Computed values

r2SCAN gives cadmium replacing platinum (CdPt) (next to 3 Pt and 3 Te) in mitrofanovite Pt3Te4 (R-3m, rhombohedral) (substituted fraction x = 1/12) a substitutional energy of 1.08 eV. BEEF-vdW predicts that silver replacing iridium (AgIr) in La2Ir2Ni (C2/m, monoclinic) (substituted fraction x = 1/12) (remark: doubtful: it includes the strain energy of another functional's geometry) has a substitutional energy of 1.14 eV.